Simulation summary

trigonal Zr<sub>3</sub>C<sub>2</sub>N [P-3m1], H interstitial
functional: r2SCAN
change in total magnetization of the cell upon insertion of one H atom: 0.00 μB

tetragonal TiAu<sub>4</sub> [I4/m], H interstitial
functional: r2SCAN
change in total magnetization of the cell upon insertion of one H atom: 0.07 μB

orthorhombic Ta<sub>3</sub>AlC [Cmcm], H interstitial
functional: r2SCAN
change in total magnetization of the cell upon insertion of one H atom: 0.00 μB

monoclinic Zr<sub>4</sub>N<sub>5</sub> [C2/m], H interstitial
functional: r2SCAN
change in total magnetization of the cell upon insertion of one H atom: 0.00 μB

orthorhombic Sr<sub>2</sub>Au<sub>3</sub>As [Fmmm], H interstitial
functional: r2SCAN
change in total magnetization of the cell upon insertion of one H atom: 0.00 μB

tetragonal IrZn<sub>4</sub> [I4/m], H interstitial
functional: r2SCAN
change in total magnetization of the cell upon insertion of one H atom: 0.00 μB

Ho2FeAl8 [P4/mmm], interstitial H
functional: r2SCAN
remark: 4f moments left out
change in total magnetization of the cell upon insertion of one H atom: 0.21 μB

orthorhombic SrPtGa [Pnma], H interstitial
functional: r2SCAN
change in total magnetization of the cell upon insertion of one H atom: 0.00 μB

Hf2TiC3 [P-3m1], interstitial H
functional: r2SCAN
change in total magnetization of the cell upon insertion of one H atom: 0.00 μB
single-atom hydrogen binding energy in the host: -0.517 eV

hexagonal Mg<sub>6</sub>AgTl [P-6m2], H interstitial
functional: r2SCAN
change in total magnetization of the cell upon insertion of one H atom: 0.00 μB

YTaPt6 [P4/mmm], interstitial H
functional: r2SCAN
change in total magnetization of the cell upon insertion of one H atom: 0.00 μB